At the SevenNet-0 (machine-learned potential) level, ScNb2VB4 (P1) (P1-ordered, unlike-pair fraction 59%) shows an atomic volume of 11.3 Å³/atom.

At the mBJ level, chalcopyrite ZnGeP2 (I-42d) (-3% biaxial strain in the (001) plane) shows a m_e* of 0.37 m_e.

According to DFT-PBE, HfZrTi2N4 (Fmmm) has a calculated band gap E_g of 0.00 eV.

According to DFT-PBE, MnPbO3 (R3m) (using the MnSnO3 cell parameters) has a net magnetization of 0.60 μB per atom.